Simulation summary

crystal; space group; case; theory; remark; work function [eV]
NbSn2; I4/mcm; (101) surface, 8.6 Å film; PBEsol; -; 4.32
(10-11)-oriented rhombohedral ordered Ga0.4Al0.6 surface; R-3m; 10.0 Å film; MGGAC; -; 4.38
intermetallic Y2ZnIn; -; slab model of the (110) surface, about 8 Å thick; r²SCAN; -; 3.74
tetragonal strontium cobalt ruthenium germanide (SrCoRuGe2); I-4m2; (100) slab, 4.1 Å film; PBEsol; doubtful: this method may have relaxed the cell to another structure than the given one; 3.90
FeRh2Ge; -; (100) film, about 8 Å thick (on the ordered crystal's own axes), with Mn for the outermost Fe; r²SCAN; -; 4.49
MgAg2Cu; -; (100) film, about 10 Å thick ({110} on the underlying tetragonal axes), with Pd for the outermost Ag; HSE12s+SOC; doubtful: the k-mesh, or the interpolation on it, may be too coarse; 3.96
Ti4IrRh; P4/mmm; (101) surface, 8.7 Å film; optB88-vdW; -; 2.89
TaSnSSe3; -; Bi substituting for Se (next to 1 Sn and 2 Ta) in a sheet, 8.33% Bi; AM05; doubtful; 5.14
(100)-oriented tetragonal B2CNi2Yb surface; I4/mmm; 6.9 Å film; r²SCAN; -; 4.00
(11-20)-oriented rhombohedral intermetallic AgCu3Ni2Sn2 surface; R-3m; 10.7 Å film; BEEF-vdW; -; 4.70
Au2PdSn; I-4m2; (100) surface, 4.1 Å film; HSE06; doubtful; 4.55
monoclinic iridium tin sulfide (IrSnS4); C2/m; atomically thin sheet, 4 layers; r²SCAN+D3(BJ); -; 6.45
In3Sn; I4/mmm; (100) surface, 4.7 Å film; HSE06; -; 4.10
(100)-oriented tetragonal intermetallic WPtAu surface; P4/nmm; 4.2 Å film; r²SCAN; -; 4.79
intermetallic Zr3RhCo2Ga3; -; slab model of the (10-10) surface, about 12 Å thick (on the ordered crystal's own axes); PBEsol; -; 4.03
(100)-oriented tetragonal intermetallic BaZnAl3 surface; I-4m2; 13.4 Å film; PBEsol; -; 3.56
(10-10)-oriented hexagonal intermetallic Ba2CuZn surface; P6_3/mmc; 7.7 Å film; r²SCAN; doubtful: the k-mesh, or the interpolation on it, may be too coarse; 2.61
barium lanthanum oxide (Ba2LaO3); -; slab model of the (001) surface, about 12 Å thick (on the ordered crystal's own axes), with Ca for the outermost Ba; MS-B86bl; -; 2.68
(11-20)-oriented hexagonal ordered Hf0.5Zr0.5N surface; P6_3/mmc; 6.3 Å film; r²SCAN; -; 3.35
Mn2CoNi; I-4m2; (100) surface, 3.5 Å film; r²SCAN; -; 3.69
(110)-oriented orthorhombic intermetallic Y2Ni3 surface; Cmce; 4.4 Å film; HSE06; -; 3.10
Pt2NiAg; R-3m; (11-20) surface, 5.5 Å film; PBEsol; -; 4.97
MoCo5; P-62m; (10-10) surface, 3.8 Å film; r²SCAN; -; 4.42
TiNb7; I4/mmm; (100) surface, 6.9 Å film; AM05; -; 4.17
Hf4TiN5; I4/m; (100) surface, 7.0 Å film; r²SCAN; -; 2.45
(101)-oriented tetragonal intermetallic SrRuGa surface; P4/nmm; 3.8 Å film; HSE06; -; 2.92
Ba2Au5Ga; I4mm; (100) surface, 13.0 Å film; optB88-vdW; doubtful: the cells may differ in a second way, such as a distortion that only some of them made, so their differences needn't come from the stated change; 4.10
lanthanum iridium arsenide (LaIrAs2); -; slab model of the (11-20) surface, about 10 Å thick (on the ordered crystal's own axes), with Y for the outermost La; BLYP; -; 3.63
(11-20)-oriented hexagonal C2GaGeHf4 surface; P-6m2; 8.2 Å film; PBEsol; -; 3.43
platinum zinc aluminum silicide (Pt2Zn4AlSi); -; slab model of the (11-20) surface, about 10 Å thick (on the ordered crystal's own axes), with Rh for the outermost Pt; HSE06; -; 4.72
(100)-oriented tetragonal intermetallic V4Ru4Ni5 surface; I4/m; 9.2 Å film; r²SCAN; -; 4.27
LaPtPdIn; -; (10-10) film, about 8 Å thick, with Y for the outermost La; PBEsol; -; 3.88